First-principles data

## InGaZnO4 in a low-density amorphous state at 4.75 g/cm³, In atom (with a share of the trapped electrons; neighbours O at 2.15, 2.15 and 2.22 Å; nearest metal Zn at 2.67 Å; 3.53 Å from the defect) at interstitial H (charge -1; as a hydroxyl; nearest metals Zn at 2.4 Å, In at 2.5 Å, Zn at 2.5 Å, Zn at 2.9 Å and Ga at 3.1 Å)
LAK on r2SCAN geometries results
remark: such values missed their lab check, which had only other elements; a learned potential made the glass; metals trap two of the electrons, and in HSE06 such forms are almost never as stable as charge +1
¹¹⁵In nuclear quadrupole coupling constant (C_Q): -297 MHz
EFG asymmetry parameter η: 0.54

## non-crystalline In–Ga–Zn oxide with [In]:[Ga]:[Zn] = 5:1:6, In atom (bonded to 4 O and 1 H; to 4 O without the defect; 1.98 Å from the defect) at interstitial H (charge -1; as H on metal; nearest metals Zn at 1.9 Å, In at 2.0 Å, In at 2.2 Å, Zn at 3.2 Å and Ga at 3.3 Å)
HSE06 on r2SCAN geometries results
remark: such values missed their lab check, which had only other elements; a learned potential made the glass; usually not the lowest form at this charge
¹¹⁵In nuclear quadrupole coupling constant (C_Q): 158 MHz

## non-crystalline In–Ga–Zn oxide with [In]:[Ga]:[Zn] = 5:1:3, In atom (bonded to 5 O and 1 H; to 6 O without the defect; 2.06 Å from the defect) at an O vacancy holding two H (charge 0; as two H on metals; the missing O was bonded to 2 In and 1 Zn; nearest metals In at 2.1 Å, In at 2.1 Å, Zn at 2.2 Å, In at 3.2 Å and Zn at 3.2 Å)
r2SCAN results
remark: such values missed their lab check, which had only other elements; a learned potential made the glass
¹¹⁵In nuclear quadrupole coupling constant (C_Q): -160 MHz
EFG asymmetry parameter η: 0.24

## amorphous In-Ga oxide (In:Ga = 2:1), In atom (bonded to 5 O at 2.06 to 2.26 Å), defect-free, quenched sample 2
r2SCAN results
remark: such values missed their lab check, which had only other elements; a learned potential made the glass; the sign means little, as η is near 1
¹¹⁵In nuclear quadrupole coupling constant (C_Q): 290 MHz
EFG asymmetry parameter η: 0.99

## amorphous In-Ga oxide (In:Ga = 3:1), In atom (with a share of the trapped electrons; neighbours O at 2.10, 2.17, 2.20 and 2.47 Å; nearest metal In at 2.86 Å; 2.66 Å from the defect) at interstitial H (charge -1; as a hydroxyl; nearest metals Ga at 2.4 Å, Ga at 2.5 Å, In at 2.7 Å, Ga at 2.8 Å and In at 3.0 Å)
HSE06 on r2SCAN geometries results
remark: such values missed their lab check, which had only other elements; a learned potential made the glass; it may ionize in a larger cell; metals trap two of the electrons, and in HSE06 such forms are almost never as stable as charge +1; includes a lasting rearrangement of the glass
¹¹⁵In nuclear quadrupole coupling constant (C_Q): -258 MHz
EFG asymmetry parameter η: 0.38

## non-crystalline In–Ga–Zn oxide with [In]:[Ga]:[Zn] = 2:1:1, In atom (bonded to 5 O; 3.10 Å from the defect) at an O vacancy holding two H (charge 0; as two H on metals; the missing O was bonded to 3 In and 1 Zn; nearest metals In at 2.0 Å, In at 2.2 Å, In at 2.3 Å, Zn at 3.1 Å and Ga at 3.6 Å)
r2SCAN results
remark: such values missed their lab check, which had only other elements; a learned potential made the glass; the sign means little, as η is near 1
¹¹⁵In nuclear quadrupole coupling constant (C_Q): -166 MHz
EFG asymmetry parameter η: 0.92

## non-crystalline In–Ga–Zn oxide with [In]:[Ga]:[Zn] = 3:1:2, In atom (bonded to 6 O at 2.09 to 2.32 Å), melt-quench model no. 7, without defects
HSE06 on r2SCAN geometries results
remark: such values missed their lab check, which had only other elements; a learned potential made the glass
¹¹⁵In nuclear quadrupole coupling constant (C_Q): 245 MHz

## amorphous In2O3, In atom (bonded to 5 O at 2.06 to 2.23 Å), defect-free, quenched sample 3
HSE06 on r2SCAN geometries results
remark: such values missed their lab check, which had only other elements; a learned potential made the glass
¹¹⁵In nuclear quadrupole coupling constant (C_Q): 336 MHz